Q: What does r2SCAN+rVV10//rev-vdW-DF2 give for CH2CH2CO adsorbed on Ir(100) (remark: the same calculation in rev-vdW-DF2 missed its lab check)?
A: The formation energy (against CH4(g), H2O(g) and H2(g)) is 2.24 eV.